PET-OMat-S (machine-learned potential) run on monoclinic Sn3Pb3S2Se4 (space group C2), -1% isotropic strain within the (010) plane finished: lowest optical phonon frequency at Γ (imaginary shown as negative) = 27.23 1/cm
DFT (r2SCAN) run on rhombohedral Ba2BN2Br (space group R-3m) finished: lowest optical phonon frequency at Γ (imaginary shown as negative) = 39.16 1/cm, lattice thermal conductivity (κxx + κyy + κzz)/3 at 300 K = 3.221 W/m-K, in-plane (⊥ c) lattice thermal conductivity at 300 K = 3.933 W/m-K, κL along the c axis at 300 K = 1.798 W/m-K, mean κ_lat of the monoisotopic crystal at T = 300 K = 3.244 W/m-K